{"compound": "Ac2O3", "space_group": "P-3m1", "system": "biaxially strained by -1% in the (0001) plane", "method": "OFR2", "E_strain [meV/atom]": 2.588, "average of the two in-plane principal stresses (tension taken as positive) [GPa]": -2.226}
{"compound": "ordered Si0.125Ge0.875", "space_group": "P-4m2", "system": "-3% strain applied along the [001] axis", "method": "DFT-r2SCAN", "E_strain [meV/atom]": 6.941, "uniaxial stress (tension positive) [GPa]": -3.057}
{"compound": "AlInBi4Se8", "space_group": "P2/m", "system": "+1% strain applied along the [100] axis", "method": "CHGNet 0.3.0 (machine-learned potential)", "E_strain [meV/atom]": 0.178, "uniaxial stress (tension positive) [GPa]": 0.199}
{"compound": "Cu2AuGaSe4", "space_group": "I-42m", "system": "+1% biaxial strain in the (100) plane", "method": "DFT-r2SCAN", "E_strain [meV/atom]": 0.331, "average of the two in-plane principal stresses (tension taken as positive) [GPa]": 0.293}